DFT results

crystal, space group, method, calculated E_g [eV]
ordered Sn₀.₅Ge₀.₅S, Cm, GGA-PBE, 0.27